DFT results

Q: What does HSE06 give for the La_Ti substitution in amorphous HfO2 and amorphous SiO2 stacked between TiN(001) electrodes with 1.7 more O atoms per nm² (at interface 1 (electrode/amorphous HfO2), 0.6 Å from the electrode's outer plane, bonded to 5 N and 1 O, 8.6×10¹³ per cm²) (remark: one site in one model; a hybrid's energy for a metal is a doubtful reference; not checked against measurements)?
A: The ΔEf at the electrode Fermi energy (reference states: dhcp-La, hcp-Ti) is 3.03 eV.

Task: estimate the r²SCAN result for substitutional C_N in the a-HfO2-based stack between TiN(001) electrodes, O excess 5.2 nm⁻² (in the interfacial atomic layer of the electrode at interface 1, 1 Hf and 5 Ti nearest neighbours, areal density 8.6×10¹³ cm⁻²) (remark: one site in one model; not checked against measurements).
Answer: energy to form the defect with electrons exchanged at the electrode Fermi level and atoms with graphite and free N2 molecules 2.15 eV